{"compound": "CsHgAuSe2", "space_group": "#67", "method": "r2SCAN+rVV10", "absolute value of eQV_zz/h at the mercury nucleus [MHz]": 57.9, "highest-frequency Hg NQR line [MHz]": 29.3, "Au-site Vzz [×10²¹ V/m²]": -48.5, "electric field gradient asymmetry η at the gold nucleus": 0.37, "absolute value of eQV_zz/h at the gold nucleus [MHz]": 642, "highest-frequency Au NQR line [MHz]": 328}
{"compound": "SrIrF6", "space_group": "#2", "method": "r²SCAN", "absolute value of eQV_zz/h at the iridium nucleus [MHz]": 811, "highest-frequency Ir NQR line [MHz]": 406}
{"compound": "SrIrGaAl3", "space_group": "#51", "method": "r²SCAN", "absolute value of eQV_zz/h at the iridium nucleus [MHz]": 166, "highest-frequency Ir NQR line [MHz]": 86.2}
{"compound": "AgCuHgGeS4", "space_group": "#82", "method": "r²SCAN", "absolute value of eQV_zz/h at the germanium nucleus [MHz]": 1.62, "highest-frequency Ge NQR line [MHz]": 0.270}
{"compound": "SrAu2F8", "space_group": "#97", "method": "r²SCAN", "absolute value of eQV_zz/h at the gold nucleus [MHz]": 300, "highest-frequency Au NQR line [MHz]": 150}
{"compound": "LiHgPO4", "space_group": "#113", "method": "r²SCAN", "absolute value of eQV_zz/h at the mercury nucleus [MHz]": 426, "highest-frequency Hg NQR line [MHz]": 213}
{"compound": "La6NiAu2N", "space_group": "#14", "method": "r²SCAN", "absolute value of eQV_zz/h at the gold nucleus [MHz]": 205, "highest-frequency Au NQR line [MHz]": 112}
{"compound": "RuAuAl2", "space_group": "#123", "method": "r²SCAN", "absolute value of eQV_zz/h at the gold nucleus [MHz]": 287, "highest-frequency Au NQR line [MHz]": 144}